Simulation summary

formula & symmetry & functional & d(log moment)/d(log volume) & K [GPa] \\
\hline
Cu$_4$Pd$_3$Ni & P4/mmm, No. 123 & r²SCAN & 2.86 & 174 \\
Al$_8$Rh$_4$Ti$_3$ & Fm$\bar{3}$m, No. 225 & r²SCAN & 7.69 & 158 \\
TaVMn & Imma & r²SCAN & 3.69 & 188 \\
InZnIr$_2$Co$_2$Hf$_2$ & P$\bar{4}$m2, No. 115 & r²SCAN & 1.40 & 182 \\